DFT results

Calculations on tetragonal Ga2BiP (P-4m2) with r2SCAN+rVV10 yield a shear modulus of 35 GPa and a Young's modulus of 89 GPa.
With r2SCAN+rVV10, we obtain for a (1 0 0)-oriented cubic Th3TlC surface (Pm-3m) a surface energy of 1.28 J/m².
Calculations on orthorhombic Ag2HgGeSeS3 (Pmn2_1) with r2SCAN+rVV10 yield a bulk modulus of 55 GPa.
With DFT-r2SCAN, we obtain for Zr6Sb2N (C2/m) a formation energy of -0.91 eV per atom.
With r2SCAN+rVV10, we obtain for triclinic CsSb2S4 (P-1) a density of 4.24 g/cm³, an energy above competing phases of -13 meV/atom and a cohesive energy of 3.30 eV/atom.
Calculations on monoclinic Cr11Si24Te (C2) (no spin) with r2SCANh yield a formation energy of 0.12 eV per atom.
Calculations on Ba2WO3F4 (Cc) with DFT-r2SCAN yield a bulk modulus of 65 GPa.
Measurements on MgIn2S4 (spinel, Fd-3m) find a density of 4.132 g/cm³ (X-ray density). With r2SCAN+rVV10, we obtain for monoclinic magnesium indium sulfide (C2/m) a density of 4.28 g/cm³, an energy above competing phases of 49 meV/atom and a cohesive energy of 3.77 eV/atom.
Calculations on orthorhombic Cs2TeSe2 (Cmc2_1) with an optimally tuned hybrid (PBE-based, with a spin-orbit correction) yield a calculated excess of the least direct gap over the band gap, by the optimally tuned hybrid of 0.05 eV.
With DFT-r2SCAN, we obtain for a (1 5 1)-oriented orthorhombic ZrInSn surface (Cmcm) a surface energy of 1.06 J/m².
Calculations on Ho2O2Te (I4/mmm) with HSE06+D3 yield a formation energy of -3.26 eV per atom.
With DFT-r2SCAN, we obtain for orthorhombic Sr11Ag4In9 (Cmmm) a formation energy of -0.46 eV per atom.